Simulation summary

ScZrW2MoC5 (P63mc) by DFT-r2SCAN → V/N 11.1 A^3/atom
orthorhombic Zr₃NiSi₃ (No. 63) by DFT-r2SCAN → density ρ 6.02 g cm⁻³, signed distance to the hull of all other phases (positive above) 12 meV atom⁻¹, atomisation energy per atom 6.06 eV atom⁻¹, electronic DOS g(E_F) 0.60 per eV per atom
Ga4SbAsP2 (Pc) by r2SCAN+rVV10 → density ρ 4.95 g cm⁻³, atomisation energy per atom 3.52 eV atom⁻¹
trigonal Y₂Co₃Si₆ (No. 164), neutral vacant cobalt site, Co-rich growth conditions by DFT-r2SCAN → defect formation energy 2.05 eV
(221̄) monoclinic Ag₃PbZn₄In(AsO₄)₆ surface (No. 5) by DFT-r2SCAN (remark: may be polar) → γ_surf 0.61 J/m^2
cubic BeAl₆As₄Se₄ (No. 216), beryllium-on-aluminum antisite by the study of a defect (r2SCAN+rVV10, against HSE06's band edges) → defect formation energy at mid-gap under the most favorable growth conditions 0.59 eV
AgBi4ReO10 (P-1) by DFT-HSE06 → formation energy from the elements -1.11 eV atom⁻¹
MgZrF6 (R-3) by r2SCAN+U, scaled to measurement → photoluminescence (PL) emission energy of divalent manganese from r2SCAN with a Hubbard U correction 2.10 eV
cubic AgBiSe₂ (No. 227) by DFT-r2SCAN → net magnetic moment μ 0.00 μ_B/atom
hexagonal KNiMnSbO₆ (No. 182) by r2SCAN+U (remark: the magnetic order is undecided) → largest site-resolved magnetic moment 2.72 Bohr magnetons, spontaneous magnetization 0.00 T, lowest energy among non-FM spin configurations, referenced to FM -16 meV per magnetic atom
orthorhombic NaCa₂NTe (No. 74), oxygen substituting for nitrogen by the study of a defect (r2SCAN, against HSE06's band edges) → defect formation energy at mid-gap under the most favorable growth conditions 0.05 eV
(112) tetragonal CoZn₃ surface (No. 139) by r2SCAN+rVV10 → γ_surf 1.62 J/m^2